First-principles data

We ran r2SCAN on Co substituting for Zn in zincite (OZn) (charge state +1, 4 unpaired electrons) and found that its distance from Co to O (the 3 nearest O) is 1.88 Å, its stretching force constant between Co and O (the 3 nearest O) is 8.7 eV/Å², its distance from Co to O (the 4th nearest O) is 1.90 Å and its stretching force constant between Co and O (the 4th nearest O) is 8.6 eV/Å².